DFT results

PBEsol gives the band of the antisymmetric N-C stretch of CH3 bonded to N (mixed with the rock of CH3 bonded to N; the 2nd highest in wavenumber of 3 such; one mode per cell) at the reacting site after the step Hf-O-H* + SiH(NMe2)3 → Hf-O-SiH(NMe2)2* + HNMe2 (earlier: HfCl4 binds at O-H and loses Cl as HCl, then H2O replaces the grafted group's Cl with OH, releasing HCl (three times)) on α-cristobalite SiO2(101) with 4.9 single silanols per nm² (1.6 nm² cell) (remark: the product may have lower forms) a mean length of the stretching bonds of 1.469 Å.